HSE run on Mo3W4 (11-20) surface in R3m, rhombohedral, t_film = 4.4 Å finished: work function = 4.6 eV
r²SCAN run on Pd3Zr in I4/mmm, tetragonal, neutral Pd monovacancy (VPd) (site 2 of 2), Zr-rich environment, 32 atoms per supercell finished: formation enthalpy = 1.1 eV
MACE-MPA-0 (machine-learned potential) run on Cu6Ag4ZnCd in Amm2 finished: atomic volume = 15 A^3/atom
vdW-DF-C09 run on CaNbO3 in R-3m, rhombohedral finished: density of states N(E) averaged over approximately EF ± 0.4 eV = 0.236 states/eV per atom